- Sm(SeO3)Cl in Pnma, No. 62, Sm-site Zr (Zr_Sm), atomic chemical potentials pinned by the products of host decomposition: r²SCAN with HSE06 band edges (remark: further charges may be stable) ΔEf(q = +1) with the Fermi energy at the VBM -1.18 eV, ΔEf(q = 0) with the Fermi energy at the VBM 2.66 eV, ΔEf(q = -1) with the Fermi energy at the VBM 6.49 eV
- ScAsS in Pnma, No. 62, (102)-oriented surface, outermost layer As, subsurface S: r²SCAN work function Φ 5.25 eV
- InNbO4 in C2/m, Cl on O's site, site 4i at 0.13 0 0.99: r²SCAN with HSE06 band edges (remark: further charges may be stable) unpaired electron count at charge +1 0.00, unpaired electron count at charge 0 1
- BaMgO2 in P4/nmm, No. 129, Mg vacancy defect (Vac_Mg): r²SCAN with HSE06 band edges emission bandwidth at 300 K for electron capture by a center of charge -1 0.58 eV
- YMgInS4 in Imma, No. 74, In-site Zn (Zn_In), at the allowed chemical potentials that minimize its formation energy: r²SCAN with HSE06 band edges formation energy with the Fermi level at midgap 1.20 eV
- Mo8P5 in Pm, (001) surface, ending in P over Mo and, on the other side, ending in Mo over MoP: r²SCAN mean specific surface energy 2.01 J/m2, azimuthally averaged mean surface stress (tensile > 0) 1.8 N/m
- bixbyite yttria, migration of the He interstitial, q=0: r²SCAN energy barrier for three-dimensional migration 0.85 eV
- ScCoSi in Pnma, (001) surface, ending in Sc over Si: r²SCAN surface energy per unit area 2.14 J/m2